Formula & Symmetry & Case & Method & Result \\
\hline
SrMgZnAl$_2$ & Imm2, No. 44 & - & hybrid DFT (HSE06) & calculated band gap 0.00 eV \\
K$_3$ScCl$_6$ & R$\bar{3}$, No. 148 & +2.4% strain applied along the [0001] axis & hybrid DFT (HSE06) & atomic volume 31.6 Å³ per atom \\
Al$_4$InNPAs$_3$ & Cm, No. 8 & - & PET-MAD-S 1.6 (machine-learned potential) & G$_H$ 46.34 GPa; isotropic Young's modulus in the Voigt–Reuss–Hill (VRH) scheme 116.4 GPa; ν$_{VRH}$ 0.256; Vickers hardness (empirical model) 6.998 GPa; longitudinal sound velocity v$_l$ (polycrystalline) 5.949 km s⁻¹; transverse acoustic velocity v$_T$ in polycrystalline form 3.406 km s⁻¹ \\
PbCO2Cl & C2/m & +2% biaxial strain in the (010) plane & DFT (PBEsol) & atomic volume 16.6 Å³ per atom \\
SnNb2GaSb2 & P-4m2 & - & DFT (r2SCAN) & lowest zone-centre optic mode frequency (negative when imaginary) 92.60 cm-1 \\
Li$_2$Au$_2$TiS$_4$ & I$\bar{4}$2m, No. 121 & - & DFT (PBEsol) & orientationally averaged effective hole mass (harmonic average) 0.551 m0; G$_H$ 15.59 GPa; isotropic Young's modulus in the Voigt–Reuss–Hill (VRH) scheme 41.15 GPa; C$_{11}$ 97.32 GPa; C$_{12}$ 38.92 GPa; C$_{13}$ 23.75 GPa \\
RuCo2Ag & P3m1 & at 9 GPa & DFT (LDA) & net magnetization 0.68 Bohr magnetons per atom \\
NaInS$_2$ & C2, No. 5 & - & DFT (PBEsol) & formation energy -0.86 eV per atom \\